Computed values

Ni3Sn4 [C2/m, No. 12]; LAK; D(E) averaged from about 0.2 eV below to about 0.2 eV above EF: 0.397 states/eV per atom